Calculated properties

Compound; Space group; Case; Theory; Remark; Result
MoO2(acac)2 on Mo(110) with 9.1 O/nm² preadsorbed; -; 1.75 nm² cell, acac: acetylacetonate; rev-vdW-DF2; -; "Bader charge on the adsorbate (net) -1.97 e; ΔΦ_ads -0.90 eV; highest-frequency harmonic mode of the adsorbate 3122 cm^-1"
a single Mn adatom at an A step (with a square microfacet) of Ir(111); -; -; transition-state theory on r²SCAN+rVV10; "this method missed its lab check on barriers; only a scale, as the barrier is under 3 kT"; hop frequency per pathway on the terrace at 400 °C 1.3e+11 s⁻¹
fluorinated (-111)-oriented surface of monoclinic-phase HfO2 with fluorine at 18.3 atoms per square nanometre; -; one impact of a neutral 35 eV Ar atom, incident along the normal, aimed at a point 0.1 Å from the highest atom, which is F, on a line that passes 0.08 Å from F 1.8 Å above the top and 0.69 Å from Hf at the top, slab at 0 K, at the moment of the greatest force on the projectile; r2SCAN; "not checked against measurements; one trajectory, not a mean"; potential energy with respect to the substrate at rest and the projectile at infinite separation 16.53 eV
MgO; Fm-3m; Nb on Mg's site, net spin 1 μB at charge +2 and 2 μB at charge +1; r2SCAN; "the carrier changes its orbital on the way; from an extrapolated curve; such barriers missed their lab check, and real ones can be far lower"; "Eb,n (classical, CC diagram, q = +2 before capture) 0.49 eV; ΔEb for hole capture, q = +1 (classical, from potential energy curves along the configuration coordinate) 0.57 eV"
reaction Rh(acac)(cod)* + O* → Rh(CH3C(O)CHC(CH2)O)(cod)* + OH* on Rh(211) precovered with 7.9 O per nm²; -; 1.78 nm² cell, acac: acetylacetonate, cod: 1,5-cyclooctadiene; optB88-vdW//rev-vdW-DF2; "the same calculation in rev-vdW-DF2 missed its lab check on clean surfaces' barriers; the barrier may be too high, as the path starts above the reactants' lowest state; the layer rearranges into a higher form than its reference, and a lower one may exist; the clean surface was searched harder than the layer; it binds differently on the clean surface; the clean surface's cell may differ in width"; TS energy shift, covered minus clean surface, gas-referenced 3.18 eV
Me-amd loss from adsorbed Al(Me-amd)(C2H5), giving Al(C2H5)* + Me-amd*, on Al/Ru-terminated RuAl(110); -; Me-amd: N,N'-dimethylacetamidinate; harmonic transition-state theory on r²SCAN+rVV10//rev-vdW-DF2; "the same calculation in rev-vdW-DF2 missed its lab check on barriers; the slab's lower magnetic state isn't used"; "base-10 logarithm of the forward reaction rate constant in s⁻¹ at 200 °C 7.7; base-10 logarithm of the forward reaction rate constant in s⁻¹ at 300 °C 8.3; base-10 logarithm of the forward reaction rate constant in s⁻¹ at 400 °C 8.7; log10 of the reverse rate coefficient in s⁻¹ per surface site at 300 °C, for unit coverages of the reacting species 8.7"
a-GaZnO (Ga:Zn = 5:1); -; "Ga atom (with a share of the trapped electrons; neighbours O at 1.83, 1.88 and 1.93 Å; nearest metal Ga at 2.45 Å; 1.48 Å from the defect) at an O vacancy with one H 2.1 Å away (charge -1; as H on metal; the missing O was bonded to 3 Ga; the metals nearest to the vacant site are Ga at 1.5 Å, Ga at 1.6 Å, Ga at 2.1 Å, Ga at 3.2 Å and Zn at 3.3 Å)"; LAK ΔSCF on r²SCAN geometries; "not checked against measurements; a learned potential made the glass; metals trap two of the electrons; without the cell's charged background, about 0.2 eV higher per unit of positive charge"; core-electron binding energy shift ΔCEBE of Ga 2p from the Ga mean in the defect-free film -0.57 eV
AlN(10-10) with 1 ML NH2 atop surface Al and 1 ML H atop surface N (one per site); -; "band of the Al-N stretch of NH2 bonded to Al and Hf (mixed with the antisymmetric Al-N stretch of NH bonded to three Al; one mode per cell) at the reacting site after the step N-H* + HfCl4 → N-HfCl3* + HCl, 0.9 nm² cell"; r²SCAN+rVV10; "noisy force constants; the product may have lower forms"; "longitudinal interatomic force constant (Cartesian IFC) of the bond 9.6 eV/Å²; weight of the assigned motion in the band 64 %"
disilicon dinitride oxide; Cmc21, #36; sinoite structure, axes c < b < a, in shear on (001) along [010], other stresses relaxed; r2SCAN; -; "E_strain at shear strain γ = 21% 216.6 meV/atom; E_strain at shear strain γ = 22.8% 248.9 meV/atom; E_strain at shear strain γ = 23.2% 257.2 meV/atom; E_strain at shear strain γ = 23.6% 265.1 meV/atom; E_strain at shear strain γ = 24.1% 273.0 meV/atom; E_strain at shear strain γ = 24.5% 268.7 meV/atom"
amorphous In-Zn oxide (In:Zn = 1:3); -; "O atom (bonded to 1 In and 3 Zn; 3.86 Å from the defect) at an O vacancy holding one H (charge -1; as H on metal; the missing O was bonded to 1 In and 3 Zn; nearest metals Zn at 1.3 Å, In at 2.0 Å, Zn at 2.1 Å, Zn at 2.3 Å and Zn at 3.1 Å)"; r2SCAN; "such values missed their lab check; a learned potential made the glass; it may ionize in a larger cell; metals trap two of the electrons, and in HSE06 such forms are almost never as stable as charge +1"; "¹⁷O quadrupole coupling C_Q (eQV_zz/h) 3.03 MHz; EFG asymmetry parameter η 0.54"
amorphous In-Ga-Zn oxide (In:Ga:Zn = 1:2:1); -; "O atom (bonded to 3 Ga; 3.79 Å from the defect) at interstitial H (charge -1; as a hydroxyl; nearest metals Zn at 2.3 Å, Zn at 2.4 Å, Ga at 2.6 Å, Zn at 2.8 Å and Ga at 3.1 Å)"; r2SCAN; "not checked against measurements; a learned potential made the glass; metals trap two of the electrons, and in HSE06 such forms are almost never as stable as charge +1; without the cell's charged background, about 0.2 eV higher per unit of positive charge; with the core hole its sign may differ"; "initial-state O 1s core-level binding energy shift relative to the O average in the defect-free film 0.13 eV; O 1s binding energy shift in the initial-state approximation, relative to the same atom without the defect -0.15 eV"
ordered Mg0.25Zn0.75Se; P-43m, #215; P_Se, an ordered alloy, in the growth that favours it most, with chemical potentials relative to the elements of -0.4 eV for P and -1.5 eV for Se; r²SCAN with HSE06 band edges; not checked against measurements; "defect formation energy of the +3 charge state for EF at the valence band edge 1.45 eV; defect formation energy of the +2 charge state for EF at the valence band edge 1.13 eV; defect formation energy of the +1 charge state for EF at the valence band edge 1.14 eV; defect formation energy of the -1 charge state for EF at the valence band edge 2.11 eV; defect formation energy at mid-gap 0.79 eV"
a-GaZnO (Ga:Zn = 2:1); -; "O atom (bonded to 2 Ga and 1 Zn; 3.24 Å from the defect) at an O vacancy (charge 0; the missing O was bonded to 2 Ga and 1 Zn; nearest metals Ga at 1.4 Å, Ga at 1.5 Å, Zn at 2.1 Å, Zn at 3.1 Å and Ga at 3.1 Å)"; r2SCAN; "not checked against measurements; a learned potential made the glass; with the core hole its sign may differ"; "initial-state O 1s core-level binding energy shift relative to the O average in the defect-free film -0.13 eV; O 1s binding energy shift in the initial-state approximation, relative to the same atom without the defect -0.07 eV"
a-InGaZnO (In:Ga:Zn = 1:4:1); -; "Ga atom (bonded to 5 O; 3.16 Å from the defect) at interstitial H (charge -1; as H on metal; nearest metals Ga at 1.6 Å, Zn at 2.4 Å, Ga at 2.8 Å, Zn at 2.9 Å and Ga at 3.0 Å)"; r2SCAN; "not checked against measurements; a learned potential made the glass; usually not the lowest form at this charge; without the cell's charged background, about 0.2 eV higher per unit of positive charge; with the core hole its sign may differ"; "initial-state Ga 1s core-level binding energy shift relative to the Ga average in the defect-free film 0.25 eV; Ga 1s binding energy shift in the initial-state approximation, relative to the same atom without the defect -0.10 eV"
organosilicate glass (SiCOH) with CH3/Si = 1 (Si22C22O33H66 model); -; one Kr atom, at one cell's bottleneck, centred 1.75 Å from the nearest atom of the undisturbed glass, closest contact Kr to H 2.79 Å; rev-vdW-DF2 on r²SCAN+rVV10 geometries; "not checked against measurements; the glass is a bond-switching model; the barrier is only a lower bound for its path; one of the path's saddles is unconfirmed, so the barrier may be too low"; "permeation energy barrier ΔE_perm (top of the easiest pathway through the glass, with the free gas as zero) 0.28 eV; diffusion barrier (highest point on the lowest-barrier path through the glass, relative to the lowest-energy site) 0.42 eV"
gaseous GaFCl; -; name: chlorofluorogallium; G0W0@ωB97X-D3(BJ)//ωB97X-D3(BJ); not checked against measurements; "IE of occupied level 1, numbered from the top with degenerate levels merged 9.8 eV; IE of occupied level 2, numbered from the top with degenerate levels merged 12.3 eV; IE of occupied level 3, numbered from the top with degenerate levels merged 13.6 eV; IE of occupied level 4, numbered from the top with degenerate levels merged 14.3 eV; IE of occupied level 5, numbered from the top with degenerate levels merged 14.5 eV; IE of occupied level 6, numbered from the top with degenerate levels merged 14.7 eV"